First-principles data

crystal; space group; system; method; result
CaCo2Si2; I4/mmm, tetragonal; -; DFT-r2SCAN; phonon-limited electrical resistivity at 300 K in the lowest-resistivity direction 8.41 micro-ohm cm
LaNi4In6; I-42m, tetragonal; -; DFT-r2SCAN; "300 K resistivity of 8-nm-wide square nanowires from r2SCAN, corrected for spin-orbit interaction where applicable 85.0 micro-ohm cm; electron transport relaxation time τtr at 300 K (Drude model, r2SCAN, incl. any SOC correction) 18.1 fs; ρph(77 K) from Ziman's formula (r2SCAN, with any SOC correction) 10.59 micro-ohm cm; Drude plasma energy at the r2SCAN level, with any correction for the spin-orbit interaction 2.21 eV; d ln ρe-ph/dT at T = 300 K (r2SCAN, SOC-corrected where applicable) 0.351 % per K; electrical resistivity anisotropy ratio (max/min) 1.41"
Sr12Al14O33; I-4, tetragonal; -; PBE0; "electronic dielectric constant 2.59; min. optical phonon freq. (Γ point) -32 cm⁻¹; max. Gamma-point phonon frequency (incl. LO/TO splitting) 916 cm⁻¹"
Ti5NbC5; Cm, monoclinic; spin-orbit: if heavy; r2SCAN with the coupling to phonons; Sommerfeld coefficient γ (r2SCAN, SOC-corrected where applicable) 10.64 mJ/(mol K²)
NaLiZnS2; P3m1, trigonal; -; Boltzmann equation in r2SCAN+rVV10; "relative coherence contribution to the lattice thermal conductivity at 300 K (BTE, r2SCAN) 2.77 %; highest-to-lowest directional ratio of lattice thermal conductivity κl at 300 K obtained by solving the BTE with r2SCAN force constants 2.10; r2SCAN BTE phonon thermal conductivity κph in the direction of poorest heat conduction at 300 K 2.13 W/m·K; mean fractional phonon linewidth at T = 300 K from r²SCAN Boltzmann transport calculations 2.39 %; direction-averaged lattice contribution to the thermal conductivity at 300 K from Boltzmann transport theory at the r2SCAN level 3.68 W/m·K; r²SCAN+rVV10 κl,avg at T = 300 K and grain size d = 50 nm 2.3 W/m·K"
MoAlSi; I4mm, tetragonal; -; DFT-r2SCAN; "degree of current spin polarization (negative when minority-spin dominated) 0.00 %; minimum plasma energy ħω_p over all directions 2.99 eV; ωp (maximum over directions) 3.66 eV; ρλ product 13.3 10⁻¹⁶ Ω m²; (ρλ)_min (best transport axis) 11.9 10⁻¹⁶ Ω m²; resistivity–mean free path product along the least favorable axis 17.6 10⁻¹⁶ Ω m²"
Cu2HgGeSeS3; Cm, monoclinic; -; r2SCANh; calculated VBM–CBM gap 0.8 eV
PbZrO4; P2/c, monoclinic; -; DD-r2SCANH with spin-orbit coupling; calculated VBM–CBM gap 3.8 eV
Zr2CuGe2; C2/m, monoclinic; -; DFT-r2SCAN; E_f -0.7 eV/atom
Li2ZnS2; P3m1; -; r2SCAN, of the electrons alone, at long wavelengths; "linear birefringence 0.031; index of refraction (n) 2.178"
W5Ge3; I4/mcm; -; G₀W₀@r2SCAN; "hot-electron lifetime at 2 eV (G0W0) 4.6 fs; hot-electron inelastic mean free path at 2 eV calculated with G0W0 1.2 nm; hot-electron inelastic mean free path at 5 eV calculated with G0W0 0.6 nm; hot-hole lifetime at 2 eV (G0W0) 7.4 fs; inelastic scattering length of holes at 2 eV in the G0W0 approximation 2.31 nm"
Er5Bi2; Cmcm, orthorhombic; -; r2SCAN, with independent particles; "imaginary refractive index k of the film at 365 nm 2.22; film n at 365 nm 2.86"